Simulation summary

Ag2InSe2S (Cc), Cd dopant on an In site, substituted fraction x = 1/6 by r2SCAN meta-GGA -> a 7.232 Å, lattice constant b 12.63 Å, length of lattice vector c 7.185 Å, ⟨d⟩ from the doped site to its 4 NNs 2.613 Å, per-atom volume change ΔV/V_0 -0.292 %
In2Al5P3As4 (R3m), Sb substituting for As (site 3 of 4), 1 in 12 by r2SCAN meta-GGA -> a 4.057 Å, length of lattice vector c 69.58 Å, ⟨d⟩ from the doped site to its 4 NNs 2.657 Å, per-atom volume change ΔV/V_0 1.235 %
UCrO4 (P21/c) by DFT (PBEsol) -> a 5.597 Å, lattice constant b 4.893 Å, length of lattice vector c 5.762 Å, crystal density 8.054 g cm⁻³, mean nearest-neighbour (NN) spacing 1.989 Å, β angle of the conventional unit cell 112.3 deg
Mg2ZnBN3 (P63/mmc), Li substituting for Zn, 1 in 6 by r2SCAN meta-GGA -> a 3.440 Å, length of lattice vector c 16.45 Å, ⟨d⟩ from the doped site to its 3 NNs 2.046 Å, per-atom volume change ΔV/V_0 -0.448 %